First-principles data

formula	space group	theory	color coordinate L*	redness (a*)	CIELAB b* (+ yellow, − blue)	chroma C*
cubic Co$_{2}$ZrGe	Fm$\bar{3}$m, no. 225	r2SCAN meta-GGA	78	-5	5	7